Task: estimate the SevenNet-0 (machine-learned potential) result for MnVCo<sub>6</sub>Si<sub>4</sub> (space group C2/m) (remark: doubtful: it relaxed to a cell whose proportions differ from the given one's by over 8%).
Answer: volume per atom 11.0 A^3/atom

Task: estimate the hybrid DFT (HSE06) result for Fr2MnI5Cl (space group I4mm).
Answer: volume per atom 43.4 A^3/atom